Simulation summary

## fluorinated wurtzite-phase ZnO(10-10) in a rearranged configuration with surface fluorine, at an adsorbed HF loading of 4.5/nm², 1.34 nm^2 surface supercell
r2SCAN+rVV10 results
remark: a rebuilt layer, which a real surface needn't reach
d_avg of uncleaved oxygen–zinc back bonds before the surface is modified (surface O subsequently raised and coordinated by 1 added H): 1.966 Å
mean interatomic distance r(O–Zn) in the modified structure for intact back bonds of outward-displaced surface O coordinated by 1 added H: 1.936 Å

## cubic In2O3, pair made of a Mg-for-In substitution and a Zn-for-In substitution (Mg_In–Zn_In), energetically preferred configuration in each charge state
r2SCAN results
remark: not checked against measurements
P_min (q = 0), lowest principal value of the elastic dipole tensor Pij (P > 0 for expansion): -12.3 eV
second-largest principal component of the elastic dipole tensor for charge state 0 (positive if the defect expands the lattice): -8.1 eV
largest eigenvalue of the defect force-dipole tensor at charge 0 (positive when the defect expands the lattice): -4.4 eV